tetragonal AlAgGeSe₄ [I-4]; PBEsol0; calculated band gap: 2.97 eV [measured: AlAgGeSe4 (phase not stated): band gap = 2.02 eV]
hexagonal ZrN (zirconium nitride) [P-62m]; PBEsol (remark: without LO-TO splitting); top zone-centre optical mode: 676 cm^-1
SrRhNiGa2 [I-4m2]; r2SCAN; c-axis resistivity scaling figure of merit (ρ0λ): 13.50 10⁻¹⁶ Ω m²
cubic Au₃PdN [Pm-3m]; HSE12s+SOC; cell volume per atom: 15.4 Å³/atom
trigonal Ni₉SnMn₂ [P-3m1]; MACE-MPA-0 (machine-learned potential); C44: 78.46 GPa; polycrystalline Poisson's ratio ν (Hill average): 0.289; vL (polycrystal): 5.874 km s⁻¹; polycrystalline transverse sound velocity: 3.200 km s⁻¹; elastic-constant Debye temperature TD: 465.1 K
V2MnIr2Ru [I4mm]; HISS; net magnetic moment μ: 1.17 μB/atom
trigonal ZnMg₃O₄ [P3m1], +1.5% biaxial strain in the (0001) plane, other dimensions held; HSE06; calculated band gap: 3.77 eV
orthorhombic Hf₂ScN [Cmmm]; SOGGA11; cell volume per atom: 18.3 Å³/atom
orthorhombic Al₂Ti₅Mg [Cmmm]; EAM (force field); cell volume per atom: 18.5 Å³/atom
KNa2TlBrCl3 [Pm], +3% biaxial strain in the (001) plane; SevenNet-0 (machine-learned potential) (remark: without LO-TO splitting); top zone-centre optical mode: 147 cm^-1
hexagonal Ga₂Ni₄LaY [P-6m2]; HSE06; ΔHf: -0.56 eV atom⁻¹
MgCd5S6 [Cm], -2.4% biaxial strain in the (010) plane; WC; cell volume per atom: 24.1 Å³/atom
cubic Ag₃TiSe₄ [P-43m]; mBEEF; DOS within ~0.2 eV of EF: 0.639 states/eV per atom
trigonal Al₂InPAs₂ [P3m1]; GFN1-xTB (tight binding); cell volume per atom: 23.1 Å³/atom
RhPb2 [I4/mcm], on the lattice of RhSn2; r2SCAN; DOS within ~0.2 eV of EF: 0.428 states/eV per atom
MnCu2Al Heusler alloy [Fm-3m]; LDA; DOS within ~0.2 eV of EF: 0.380 states/eV per atom; avg. Fermi velocity vF: 6.636 10⁵ m/s; electron spin polarization in an energy window around EF: -8.25 %; maximum local spin moment: 3.123 μ_B [measured: ordered moment = 4 μB (Heusler, for Mn)]
rhombohedral Ga₄InP₅ [R3m], +2% uniaxial strain along [0001]; SG4; cell volume per atom: 21.2 Å³/atom
tetragonal B₃N₂P [I-4m2]; LDA; ΔHf: -0.80 eV atom⁻¹
tetragonal Pd₂PtMg [P4/mmm], -1% biaxial strain in the (001) plane; r2SCAN; (001) out-of-plane strain: 1.438 %
tetragonal SnGaMg₄ [P4/mmm]; HSE06; DOS within ~0.2 eV of EF: 0.279 states/eV per atom
trigonal PtAgNaCl₆ [P312]; SevenNet-0 (machine-learned potential); bulk modulus: 18 GPa
orthorhombic GaInSc₂LuN₅ [Imm2]; HSE06; mean Lu–neighbor distance (6 nearest neighbors): 2.302 Å
CaMgAgAuCd [C2221]; r2SCAN; cell volume per atom: 22.8 Å³/atom
PbGe3Si6 [Imm2]; PBEsol; lowest Γ-point phonon frequency excluding acoustic modes (imaginary reported as negative): 29.88 cm^-1